Calculations on NNaO (C2/m, monoclinic) (gap: G0W0) with the Bethe-Salpeter equation (on r²SCAN's bands) yield a binding energy of the lowest singlet exciton by the Bethe-Salpeter equation of 2.128 eV, a height of the first bright exciton above the lowest singlet of 700 meV, a separation of the lowest singlet from the first that isn't dark of 700 meV and a height of the lowest singlet exciton above the lowest triplet of 1319.7 meV. With the Bethe-Salpeter equation (on r²SCAN's bands), we obtain for HfSnCl6 (R-3) a binding energy of the lowest singlet exciton by the Bethe-Salpeter equation of 0.513 eV, a height of the first bright exciton above the lowest singlet of 0.000 meV, a separation of the lowest singlet from the first that isn't dark of 0.000 meV, a total oscillator strength of the first bright exciton of 1.93 per nm³, a best-polarised oscillator strength of the first bright exciton of 5.8 per nm³ and a height of the lowest singlet exciton above the lowest triplet of 263.9 meV. With the Bethe-Salpeter equation (on r²SCAN's bands), we obtain for ordered Mg0.75Zn0.25O (Cm, monoclinic) a binding energy of the lowest singlet exciton by the Bethe-Salpeter equation of 0.489 eV, a best-polarised oscillator strength of the first bright exciton of 1.9 per nm³, a total oscillator strength of the first bright exciton of 0.62 per nm³, a separation of the lowest singlet from the first that isn't dark of 0.000 meV and a height of the first bright exciton above the lowest singlet of 0.000 meV. Calculations on F6InTa (R-3, rhombohedral) with the Bethe-Salpeter equation (on r²SCAN's bands) yield a binding energy of the lowest singlet exciton by the Bethe-Salpeter equation of 1.121 eV, a height of the first bright exciton above the lowest singlet of 0.000 meV, a separation of the lowest singlet from the first that isn't dark of 0.000 meV, a total oscillator strength of the first bright exciton of 0.25 per nm³, a best-polarised oscillator strength of the first bright exciton of 0.4 per nm³ and a height of the lowest singlet exciton above the lowest triplet of 987.5 meV. With the Bethe-Salpeter equation (on r²SCAN's bands), we obtain for O4SbTa (Pna21, orthorhombic) a binding energy of the lowest singlet exciton by the Bethe-Salpeter equation of 0.318 eV, a height of the first bright exciton above the lowest singlet of 0.000 meV, a separation of the lowest singlet from the first that isn't dark of 0.000 meV, a total oscillator strength of the first bright exciton of 0.37 per nm³, a best-polarised oscillator strength of the first bright exciton of 1.1 per nm³ and a height of the lowest singlet exciton above the lowest triplet of 229.1 meV. With the Bethe-Salpeter equation (on r²SCAN's bands), we obtain for barium hydride chloride (P4/nmm, tetragonal) a binding energy of the lowest singlet exciton by the Bethe-Salpeter equation of 0.517 eV, a height of the first bright exciton above the lowest singlet of 433 meV, a separation of the lowest singlet from the first that isn't dark of 433 meV and a height of the lowest singlet exciton above the lowest triplet of 141.5 meV. With the Bethe-Salpeter equation (on r²SCAN's bands), we obtain for C10H17 (P-1, triclinic) a binding energy of the lowest singlet exciton by the Bethe-Salpeter equation of 0.992 eV, a height of the first bright exciton above the lowest singlet of 0.000 meV, a separation of the lowest singlet from the first that isn't dark of 0.000 meV, a total oscillator strength of the first bright exciton of 4.68 per nm³, a best-polarised oscillator strength of the first bright exciton of 14.0 per nm³ and a height of the lowest singlet exciton above the lowest triplet of 2173.8 meV. Calculations on Ba8PtHf7O24 (P-3m1) with the Bethe-Salpeter equation (on r²SCAN's bands) yield a binding energy of the lowest singlet exciton by the Bethe-Salpeter equation of 1.890 eV, a separation of the lowest singlet from the first that isn't dark of 1540 meV and a height of the lowest singlet exciton above the lowest triplet of 379.1 meV.